DFT results

r²SCAN+rVV10 gives P_As (site 4 of 6) in monoclinic BaAs2 in Pc, no. 7 (site fraction 1/24) a substitution energy of 0.1 eV.
vdW-DF-cx predicts that monoclinic Y6BS5 in C2/m, no. 12 has a density of states within about 0.4 eV of the Fermi level of 0.327 states/eV per atom.